Simulation summary

inverse perovskite Ba3PbO (Pm-3m); r2SCAN+rVV10; width of the photon-energy interval showing hyperbolic behaviour: 0.00 eV; chroma C*: 8; CIE L*: 70.3; red–green coordinate a*: -3; b* value: 8; flat-surface solar absorptance: 60 %
cubic Co3ScC (Pm-3m); r²SCAN; width of the photon-energy interval showing hyperbolic behaviour: 0.00 eV; chroma C*: 4; CIE L*: 75.3; red–green coordinate a*: 3; b* value: 2; minimum plasma energy over polarizations: 3.31 eV
AuCu3-type ThSn3 (Pm-3m); r2SCAN+rVV10; width of the photon-energy interval showing hyperbolic behaviour: 0.00 eV; chroma C*: 2; CIE L*: 85; red–green coordinate a*: -1; b* value: 2; minimum plasma energy over polarizations: 7.44 eV
orthorhombic FeMn3 (Pmmm); r²SCAN; width of the photon-energy interval showing hyperbolic behaviour: 0.00 eV; chroma C*: 2; CIE L*: 78; red–green coordinate a*: 2; b* value: 0.0; minimum plasma energy over polarizations: 2.64 eV
cubic PdNb3 (Pm-3n); r²SCAN; width of the photon-energy interval showing hyperbolic behaviour: 0.00 eV; chroma C*: 2; CIE L*: 85.5; red–green coordinate a*: -1; b* value: -1; minimum plasma energy over polarizations: 3.01 eV
tetragonal PtU2C2 (I4/mmm); r²SCAN; width of the photon-energy interval showing hyperbolic behaviour: 0.00 eV; chroma C*: 3; CIE L*: 73.3; red–green coordinate a*: -2; b* value: 1; minimum plasma energy over polarizations: 1.61 eV
La3ZnCl3 (Pm-3m); r²SCAN; width of the photon-energy interval showing hyperbolic behaviour: 0.00 eV; chroma C*: 12; CIE L*: 67; red–green coordinate a*: -1; b* value: 11.5; flat-surface solar absorptance: 56 %
cubic InTe (Pm-3m); r2SCAN+rVV10; width of the photon-energy interval showing hyperbolic behaviour: 0.00 eV; chroma C*: 29; CIE L*: 67.2; red–green coordinate a*: 21; b* value: -20; minimum plasma energy over polarizations: 6.50 eV